Simulation summary

beta-Ge3N4, C atom occupying a N lattice site (site 1 of 2), substitution level 1/16 by PBE -> cell spin magnetic moment 0.999 μ_B, highest spin moment of any atom 0.385 μ_B
Ti (P6/mmm) by PBE -> density of electronic states g(E) within roughly 0.2 eV on either side of the Fermi level 0.949 states/eV per atom, mean Fermi speed 2.349 10⁵ m/s